orthorhombic LaPdFeGe₂ [F222, No. 22] (biaxially strained by -1.6% in the (001) plane) was studied in r²SCAN, where its density of states within about 0.4 eV of the Fermi level equals 0.556 states/eV per atom and its largest spin moment on one atom equals 2.791 μB. rhombohedral Sn₃TeSe₃S₂ [R3, No. 146] was studied in HSE, where its calculated band gap equals 1.00 eV. HfO2 [P42/nmc] was studied in HSE06@PBE, where its calculated band gap equals 6.40 eV. As measured, HfO2 (amorphous) has a band gap of 5.7 eV (electron energy loss spectroscopy). Within LDA, trigonal iron diselenide [P3̄m1, No. 164] (remark: not the ground state) is found to have a net moment of 0.44 μB per atom. Within GGA-PBEsol, tetragonal In₂AlN₃ [I4̄m2, No. 119] is found to have a calculated smallest direct gap of 0.370 eV. orthorhombic Pd₃Cu [Pmmm, No. 47] was studied in GGA-PBEsol, where its density of states within about 0.2 eV of the Fermi level equals 1.369 states/eV per atom, its mean Fermi velocity equals 2.402 10⁵ m/s, its shear modulus (Hill average) equals 55.62 GPa, its Young's modulus (Hill average) equals 152.5 GPa, its Poisson's ratio (Hill average) equals 0.371 and its longitudinal speed of sound in a polycrystal equals 4.860 km/s. Within AM05, BP [P-6m2] (started as P-6m2) (remark: doubtful: it includes the strain energy of another functional's geometry) is found to have an energy relative to the wurtzite structure of 455.5 meV/atom. orthorhombic PbAl₂ZrO₆ [Imm2, No. 44] was studied in MACE-MPA-0+D3(BJ) (machine-learned potential) (remark: without LO-TO splitting), where its top optical phonon equals 739 cm⁻¹. cubic MoW₃ [Fm3̄m, No. 225] was studied in MACE-MPA-0 (machine-learned potential), where its volume equals 15.9 Å³ per atom. Within GGA-PBEsol, orthorhombic GeSi₂O₆ [C222, No. 21] (+3.6% biaxial (100) strain at constant perpendicular cell length) is found to have a calculated band gap of 3.95 eV. A 2D sheet of antimony trisulfide (uniaxial strain εxx = +0.8%, x ∥ shortest lattice vector) was studied in HSE06@PBE, where its ionization potential equals 6.23 eV. TiTaRu2 [Fm-3m] was studied in SevenNet-0 (machine-learned potential), where its volume equals 15.4 Å³ per atom. tetragonal water [P4₂nm, No. 102] was studied in GW (G0W0 from PBE), where its calculated band gap equals 9.01 eV. In experiments on H2O (ice, P63/mmc), the optical gap is 7.4 eV (ultraviolet absorption edge). Within GGA-PBE, Ru3PtNi3Ge4 [P3m1] (-0.75% biaxial strain in the (0001) plane) is found to have a calculated band gap of 0.00 eV. Within SevenNet-l3i5 (machine-learned potential), TiV2NbO8 [Pmmm] (-0.8% uniaxial strain along [100]) is found to have an energy relative to the unstrained cell of 0.530 meV/atom and a uniaxial stress, positive in tension of -1.884 GPa. orthorhombic BaPbSn₂O₆ [Amm2, No. 38] (biaxially strained by -1% in the (001) plane) was studied in GGA-PBE, where its mean electron mass equals 0.23 electron masses.